compound & space group & method & result \\
\hline
CaHAsO$_{4}$ & P2/c, #13 & r²SCAN & electrons per atom (filled shells, O 2p) 5.1; band centre from the valence band top (filled shells, O 2p) -2.42 eV \\
Rh4GaSi3 & R3 & r²SCAN & electrons per atom (filled shells, Si 3p) 2.6; band centre from the Fermi level (filled shells, Si 3p) -4.81 eV \\
K2LiRuF6 & I4/mmm & r²SCAN & electrons per atom (filled shells, K 3p) 6.0; band centre from the valence band top (filled shells, K 3p) -13.04 eV; electrons per atom (filled shells, Ru 4d) 6.0; band centre from the valence band top (filled shells, Ru 4d) -2.43 eV; electrons per atom (filled shells, F 2p) 5.7; band centre from the valence band top (filled shells, F 2p) -5.22 eV \\
NbNi$_{6}$Zn & P4/mmm, #123 & r²SCAN & electrons per atom (filled shells, Nb 4d) 4.4; band centre from the Fermi level (filled shells, Nb 4d) -3.46 eV; electrons per atom (filled shells, Ni 3d) 8.9; band centre from the Fermi level (filled shells, Ni 3d) -1.98 eV; electrons per atom (filled shells, Zn 3d) 10; band centre from the Fermi level (filled shells, Zn 3d) -7.24 eV \\
Tl2H2S & C2/m & r2SCAN+rVV10 & electrons per atom (filled shells, Tl 6s) 1.8; band centre from the valence band top (filled shells, Tl 6s) -4.38 eV; electrons per atom (filled shells, Tl 6p) 1.0; electrons per atom (filled shells, H 1s) 1.0; band centre from the valence band top (filled shells, H 1s) -6.22 eV; electrons per atom (filled shells, S 3p) 4.6 \\
Mg$_{2}$Rh$_{5}$B$_{2}$Sb & P4/mbm, #127 & r²SCAN & electrons per atom (filled shells, Rh 4d) 8.4; band centre from the Fermi level (filled shells, Rh 4d) -3.23 eV; electrons per atom (filled shells, B 2p) 2.5; band centre from the Fermi level (filled shells, B 2p) -4.81 eV; electrons per atom (filled shells, Sb 5s) 1.5; band centre from the Fermi level (filled shells, Sb 5s) -11.26 eV \\
Na3Li2NpO6 & C2/m & r²SCAN & electrons per atom (filled shells, Np 6d) 1.8; band centre from the valence band top (filled shells, Np 6d) -3.22 eV; electrons per atom (filled shells, Np 5f) 3.5; band centre from the valence band top (filled shells, Np 5f) -1.87 eV; electrons per atom (filled shells, O 2p) 4.8; band centre from the valence band top (filled shells, O 2p) -1.80 eV \\
Ba3MnN3 & P63/m & r²SCAN & electrons per atom (filled shells, Ba 5p) 6.0; band centre from the Fermi level (filled shells, Ba 5p) -13.67 eV; electrons per atom (filled shells, Mn 3d) 5.3; band centre from the Fermi level (filled shells, Mn 3d) -3.36 eV; electrons per atom (filled shells, N 2p) 4.3; band centre from the Fermi level (filled shells, N 2p) -3.42 eV \\
RbGdP$_{4}$O$_{12}$ & P2$_{1}$/c, #14 & r²SCAN & electrons per atom (filled shells, Rb 4p) 6.0; band centre from the valence band top (filled shells, Rb 4p) -8.07 eV; electrons per atom (filled shells, Gd 5d) 1.1; band centre from the valence band top (filled shells, Gd 5d) -3.38 eV; electrons per atom (filled shells, Gd 4f) 7.0; band centre from the valence band top (filled shells, Gd 4f) -1.77 eV \\
Ti$_{4}$GaSiN$_{2}$ & P$\bar{6}$m2, #187 & r²SCAN & electrons per atom (filled shells, Ti 3d) 2.8; band centre from the Fermi level (filled shells, Ti 3d) -2.81 eV; electrons per atom (filled shells, Ga 4s) 1.2; band centre from the Fermi level (filled shells, Ga 4s) -6.34 eV; electrons per atom (filled shells, Ga 4p) 2.3; band centre from the Fermi level (filled shells, Ga 4p) -3.01 eV \\
tungsten bronze-type K$_{2}$CeTa$_{5}$O$_{15}$ & - & r2SCAN+U & electrons per atom (filled shells, K 3p) 6.0; band centre from the valence band top (filled shells, K 3p) -13.38 eV; electrons per atom (filled shells, Ce 5d) 1.1; band centre from the valence band top (filled shells, Ce 5d) -4.65 eV; electrons per atom (filled shells, Ce 4f) 1.2; band centre from the valence band top (filled shells, Ce 4f) -0.29 eV \\
C6H16Ag2Cl4N2 & P21/c & r2SCAN+rVV10 & electrons per atom (filled shells, Ag 4d) 9.9; band centre from the valence band top (filled shells, Ag 4d) -1.90 eV; electrons per atom (filled shells, C 2p) 2.9; band centre from the valence band top (filled shells, C 2p) -5.50 eV; electrons per atom (filled shells, N 2p) 3.5; band centre from the valence band top (filled shells, N 2p) -8.09 eV \\